Simulation summary

Al₄P₂AsSb in Pm, No. 6 by PBEsol → directional harmonic mean hole mass ⟨1/m_h*⟩⁻¹ 0.248 m_0, maximum phonon frequency at Γ (simulation cell) 416.6 cm⁻¹
Mg4Ge2SnSiN8 in P1 by PBE (remark: doubtful) → directional harmonic mean hole mass ⟨1/m_h*⟩⁻¹ 2.232 m_0
Hf₂AlRbS₆ in P4/mmm, No. 123 by PBE (remark: doubtful: the gap is so narrow that the bands may be inverted) → directional harmonic mean hole mass ⟨1/m_h*⟩⁻¹ 0.856 m_0
ZnCdMg₂O₄ in P3m1, No. 156 by PBE+D3(BJ) → directional harmonic mean hole mass ⟨1/m_h*⟩⁻¹ 1.116 m_0
AlGaIn₂O₆ in R3, No. 146 by mBJ → directional harmonic mean hole mass ⟨1/m_h*⟩⁻¹ 2.148 m_0
Sn₃GeF₈ in C2, No. 5 by PBE → directional harmonic mean hole mass ⟨1/m_h*⟩⁻¹ 1.451 m_0, G_H 6.29 GPa, Young's modulus (Voigt–Reuss–Hill average) 15.01 GPa, maximum phonon frequency at Γ (simulation cell) 474.0 cm⁻¹, excess enthalpy over a mechanical mixture of P41212 SnF₂ and P41212 GeF₂ -1.087 meV atom⁻¹, polycrystalline Poisson's ratio ν (Hill average) 0.192
SnSiO₄ in C2, No. 5 by revPBE → directional harmonic mean hole mass ⟨1/m_h*⟩⁻¹ 1.938 m_0
ZnSiN2 in R3m by PBEsol → directional harmonic mean hole mass ⟨1/m_h*⟩⁻¹ 0.567 m_0, G_H 92.97 GPa, Young's modulus (Voigt–Reuss–Hill average) 239.0 GPa, elastic stiffness c11 334.8 GPa, elastic stiffness c12 121.9 GPa
Li₃NaC₂O₆ in C2/m, No. 12 by PBE (remark: doubtful) → directional harmonic mean hole mass ⟨1/m_h*⟩⁻¹ 2.719 m_0
NbTaAl₂O₈ in Cmmm, No. 65 by mBJ → directional harmonic mean hole mass ⟨1/m_h*⟩⁻¹ 1.879 m_0
Sn₂Ge₂SSe₃ in Pm, No. 6 by PBE → directional harmonic mean hole mass ⟨1/m_h*⟩⁻¹ 0.255 m_0
HgCdMg₂I₈ in Pm, No. 6 by revPBE+D3 (remark: doubtful) → directional harmonic mean hole mass ⟨1/m_h*⟩⁻¹ 1.325 m_0